At the rev-vdW-DF2//r2SCAN+rVV10 level, the removal of one surface atom as GaF3(g) on GaN(101̄0) with one F atop each top-layer Ga and one H atop each top-layer N, after 6.1 HF/nm² uptake (simulation cell with a 0.99 nm² cross-section parallel to the surface) (remark: not checked against measurements; a rebuilt layer, which a real surface needn't reach; an upper bound) shows a lowest removal energy found among the sites, with any ligands supplied by the surface of 1.94 eV. According to r2SCAN+rVV10, the removal of one surface atom as ZnCl2(g) on OH-terminated a-InGaZnO₄ with 6.9 HCl/nm² adsorbed (rearranged structure) (simulation cell with a 1.16 nm² cross-section parallel to the surface) (remark: not checked against measurements; a rebuilt layer, which a real surface needn't reach; an upper bound; one patch of a glass that a learned potential made) has a lowest removal energy found among the sites, with any ligands supplied by the surface of 2.30 eV. According to HSE06//r2SCAN+rVV10, the removal of one surface atom as SiBr(g) on initially unpassivated silicon (111), 2×2 adatom model with rest atoms, after adsorbing 2.6 bromine atoms per nm² (simulation cell with a 1.53 nm² cross-section parallel to the surface) (remark: not checked against measurements; an upper bound) has a lowest removal energy found among the sites, with any ligands supplied by the surface of 4.21 eV. At the RPBE//r2SCAN+rVV10 level, the removal of one surface atom as Nb(g) on initially bare Nb(110), after adsorbing 9.8 F per nm² (0.92 nm² cell) (remark: not checked against measurements; an upper bound) shows a lowest removal energy found among the sites, with any ligands supplied by the surface of 7.54 eV. At the rev-vdW-DF2//r2SCAN+rVV10 level, the removal of one surface atom as GeO(g) on Ge(100)-(2×1) with singly Cl-capped dimer atoms and 12.5 O/nm² adsorbed (simulation cell with a 1.28 nm² cross-section parallel to the surface) (remark: not checked against measurements; a rebuilt layer, which a real surface needn't reach; an upper bound) shows a lowest removal energy found among the sites, with any ligands supplied by the surface of 2.83 eV. At the r2SCAN+rVV10 level, the removal of one surface atom as AuCl3(g) on Cl adsorbed on clean Au(111), coverage 10.3 nm⁻² (simulation cell with a 0.87 nm² cross-section parallel to the surface) (remark: not checked against measurements; a rebuilt layer, which a real surface needn't reach; an upper bound) shows a lowest removal energy found among the sites, with any ligands supplied by the surface of 2.23 eV. According to RPBE//r2SCAN+rVV10, the removal of one surface atom as NO(g) on initially bare ZrN(100), after replacing 7.2 N per nm² by O (0.84 nm² cell) (remark: not checked against measurements; an upper bound) has a lowest removal energy found among the sites, with any ligands supplied by the surface of 7.72 eV. According to rev-vdW-DF2//r2SCAN+rVV10, the removal of one surface atom as SiBr4(g) on C54-TiSi₂(001), restructured from the clean surface, after adsorbing 11.5 Br per nm² (simulation cell with a 1.57 nm² cross-section parallel to the surface) (remark: not checked against measurements; a rebuilt layer, which a real surface needn't reach; an upper bound) has a lowest removal energy found among the sites, with any ligands supplied by the surface of 1.23 eV. At the rev-vdW-DF2//r2SCAN+rVV10 level, the removal of one surface atom as NbCl5(g) on initially bare NbN(100), after replacing 5.2 N per nm² by 3 Cl each (simulation cell with a 0.78 nm² cross-section parallel to the surface) (remark: not checked against measurements; a rebuilt layer, which a real surface needn't reach; an upper bound; r2SCAN+rVV10's magnetism here may be an artefact; the slab may be too thin) shows a lowest removal energy found among the sites, with any ligands supplied by the surface of 4.11 eV. According to rev-vdW-DF2//r2SCAN+rVV10, the removal of one surface atom as AlF3(g) on rearranged form of fluorinated α-Al2O3(1-102), with terminal F and bridging F, after adsorbing 6.6 HF per nm² (simulation cell with a 1.22 nm² cross-section parallel to the surface) (remark: not checked against measurements; a rebuilt layer, which a real surface needn't reach; an upper bound) has a lowest removal energy found among the sites, with any ligands supplied by the surface of 2.58 eV. At the r2SCAN+rVV10 level, the removal of one surface atom as SiF4(g) on F-for-H exchanged 4H-SiC(0001̄) (9.2 per nm²) starting from one H on every top C (simulation cell with a 0.98 nm² cross-section parallel to the surface) (remark: not checked against measurements; a rebuilt layer, which a real surface needn't reach; an upper bound; on the hexagonally stacked one of this polytype's two terraces; this coverage is unstable against its neighbours, or a lower structure was missed) shows a lowest removal energy found among the sites, with any ligands supplied by the surface of 8.83 eV. At the RPBE//r2SCAN+rVV10 level, the removal of one surface atom as Co(g) on Cl adsorbed on clean Co(0001), coverage 9.5 nm⁻² (simulation cell with a 0.63 nm² cross-section parallel to the surface) (remark: not checked against measurements; an upper bound; its electronic state is in doubt) shows a lowest removal energy found among the sites, with any ligands supplied by the surface of 4.78 eV. According to rev-vdW-DF2//r2SCAN+rVV10, the removal of one surface atom as H2O(g) on fluorinated anatase TiO2(101), with 5.2 terminal F and 5.2 bridging F per nm², after adsorbing 6.9 HF per nm² (simulation cell with a 1.16 nm² cross-section parallel to the surface) (remark: not checked against measurements; a rebuilt layer, which a real surface needn't reach; an upper bound) has a lowest removal energy found among the sites, with any ligands supplied by the surface of 1.06 eV. At the HSE06//r2SCAN+rVV10 level, the removal of one surface atom as SnBr4(g) on initially bare (110)-oriented rutile SnO₂ after a surface uptake of 7.0 × 10¹⁴ HBr/cm² (simulation cell with a 1.29 nm² cross-section parallel to the surface) (remark: not checked against measurements; a rebuilt layer, which a real surface needn't reach; an upper bound; sensitive to the slab's thickness) shows a lowest removal energy found among the sites, with any ligands supplied by the surface of 1.53 eV. At the rev-vdW-DF2//r2SCAN+rVV10 level, the removal of one surface atom as RhCl(g) on Cl adsorbed on clean Rh(100), coverage 13.9 nm⁻² (simulation cell with a 1.15 nm² cross-section parallel to the surface) (remark: not checked against measurements; a rebuilt layer, which a real surface needn't reach; an upper bound; r2SCAN+rVV10's magnetism here may be an artefact) shows a lowest removal energy found among the sites, with any ligands supplied by the surface of 4.52 eV. At the rev-vdW-DF2//r2SCAN+rVV10 level, the removal of one surface atom as Ag(g) on S adsorbed on clean Ag(111), coverage 6.9 nm⁻² (simulation cell with a 0.86 nm² cross-section parallel to the surface) (remark: not checked against measurements; a rebuilt layer, which a real surface needn't reach; an upper bound) shows a lowest removal energy found among the sites, with any ligands supplied by the surface of 2.77 eV. At the rev-vdW-DF2//r2SCAN+rVV10 level, the removal of one surface atom as NH3(g) on F- and NH-bearing amorphous Si₃N₄, restructured, with 1.7 HF/nm² adsorbed (simulation cell with a 1.16 nm² cross-section parallel to the surface) (remark: not checked against measurements; a rebuilt layer, which a real surface needn't reach; an upper bound; one patch of a glass that a learned potential made) shows a lowest removal energy found among the sites, with any ligands supplied by the surface of 3.18 eV. At the RPBE//r2SCAN+rVV10 level, the removal of one surface atom as SiF4(g) on Si₀.₅Ge₀.₅(100)-p(2×2) buckled dimers + 9.8 F/nm² (adsorbed on the bare surface) (simulation cell with a 1.23 nm² cross-section parallel to the surface) (remark: not checked against measurements; a rebuilt layer, which a real surface needn't reach; an upper bound; one random arrangement of the alloy) shows a lowest removal energy found among the sites, with any ligands supplied by the surface of 1.08 eV. According to RPBE//r2SCAN+rVV10, the removal of one surface atom as H2O(g) on rearranged configuration of clean monoclinic HfO₂(001) after HBr adsorption at 8.5 molecules/nm² (simulation cell with a 1.05 nm² cross-section parallel to the surface) (remark: not checked against measurements; a rebuilt layer, which a real surface needn't reach; an upper bound) has a lowest removal energy found among the sites, with any ligands supplied by the surface of 0.18 eV. According to r2SCAN+rVV10, the removal of one surface atom as H2O(g) on initially bare monoclinic WO3(001), after adsorbing 2.8 HCl per nm² (1.08 nm² cell) (remark: not checked against measurements; an upper bound) has a lowest removal energy found among the sites, with any ligands supplied by the surface of 1.30 eV. At the r2SCAN+rVV10 level, the removal of one surface atom as CF(g) on diamond(111), with one H on each top C atom, after replacing 1.1 H per nm² by F (simulation cell with a 0.88 nm² cross-section parallel to the surface) (remark: not checked against measurements; an upper bound) shows a lowest removal energy found among the sites, with any ligands supplied by the surface of 9.94 eV. According to rev-vdW-DF2//r2SCAN+rVV10, the removal of one surface atom as RuBr3(g) on Br adsorbed on clean Ru(101̄0), coverage 17.4 nm⁻² (simulation cell with a 0.92 nm² cross-section parallel to the surface) (remark: not checked against measurements; a lower structure may exist; a rebuilt layer, which a real surface needn't reach; an upper bound; its electronic state is in doubt) has a lowest removal energy found among the sites, with any ligands supplied by the surface of 2.43 eV. At the r2SCAN+rVV10 level, the removal of one surface atom as Mo(g) on initially bare Mo(211), after adsorbing 2.1 S per nm² (0.97 nm² cell) (remark: not checked against measurements; an upper bound; r2SCAN+rVV10's magnetism here may be an artefact) shows a lowest removal energy found among the sites, with any ligands supplied by the surface of 6.83 eV. At the RPBE//r2SCAN+rVV10 level, the removal of one surface atom as GaO(g) on initially clean GaAs(110) after adsorption of 26.6 O atoms per nm² (simulation cell with a 1.35 nm² cross-section parallel to the surface) (remark: not checked against measurements; a rebuilt layer, which a real surface needn't reach; an upper bound) shows a lowest removal energy found among the sites, with any ligands supplied by the surface of 4.21 eV.